Computed values

Calculations on orthorhombic LaPdIn2 (Cmcm, #63) (r2SCAN structure, axes a < c < b) with r2SCAN meta-GGA yield an average Fermi velocity of 3.90 ×10⁵ m/s.
Calculations on tetragonal Ca7Ni4Sn13 (P4/m, #83) (r2SCAN structure) with r²SCAN+SOC yield an average Fermi velocity of 3.89 ×10⁵ m/s.
Calculations on 1T-RhTe2 (P-3m1, #164) (r2SCAN structure) with LAK (remark: without dispersion, so weakly bound layers or chains may lie too far apart) yield an average Fermi velocity of 7.18 ×10⁵ m/s.
Calculations on CaCu5-type SrCu5 (r2SCAN structure) with HSE06 hybrid DFT yield an average Fermi velocity of 9.38 ×10⁵ m/s.
Calculations on orthorhombic YRuSi (Pnma, #62) (r2SCAN structure, axes b < a < c) with r2SCAN meta-GGA yield an average Fermi velocity of 2.96 ×10⁵ m/s.
With DFT (PBEsol), we obtain for Pd5HgAs (P4/mmm) (r2SCAN structure) an average Fermi velocity of 6.69 ×10⁵ m/s.
With r2SCAN meta-GGA, we obtain for TiRuP (P-62m) (r2SCAN structure) an average Fermi velocity of 2.16 ×10⁵ m/s.
With LAK, we obtain for orthorhombic AuTe2Cl (Cmcm, #63) (r2SCAN structure, axes a < c < b) (remark: without dispersion, so weakly bound layers or chains may lie too far apart; its Fermi surface is small, so slight doping could change this greatly) an average Fermi velocity of 4.73 ×10⁵ m/s.
With r2SCAN meta-GGA, we obtain for cubic La3InC (Pm-3m, #221) (r2SCAN structure) an average Fermi velocity of 3.18 ×10⁵ m/s.
With HSE06 hybrid DFT, we obtain for monoclinic Pd13Ga5 (C2/m, #12) (r2SCAN structure, axes b < c < a) an average Fermi velocity of 7.38 ×10⁵ m/s.
Calculations on orthorhombic La2Au (Pnma, #62) (r2SCAN structure, axes b < a < c) with HSE06 hybrid DFT yield an average Fermi velocity of 4.03 ×10⁵ m/s.
With r2SCAN meta-GGA, we obtain for hexagonal KHgAs (P63/mmc, #194) (r2SCAN structure) (remark: without dispersion, so weakly bound layers or chains may lie too far apart; its Fermi surface is small, so slight doping could change this greatly; it has a gap, or nearly one, in some functional, so may be no metal) an average Fermi velocity of 4.88 ×10⁵ m/s.
With LAK, we obtain for Lu3NiGa5 (P-62m) (r2SCAN structure) an average Fermi velocity of 5.54 ×10⁵ m/s.
Calculations on hexagonal Re2C (P63/mmc, #194) (r2SCAN structure) with r2SCAN meta-GGA yield an average Fermi velocity of 8.62 ×10⁵ m/s.
Calculations on YAu2Si2 (I4/mmm) (r2SCAN structure) with DFT (PBEsol) yield an average Fermi velocity of 8.47 ×10⁵ m/s.
Calculations on orthorhombic BaPb (Cmcm, #63) (r2SCAN structure, axes c < a < b) with HSE06 hybrid DFT yield an average Fermi velocity of 6.43 ×10⁵ m/s.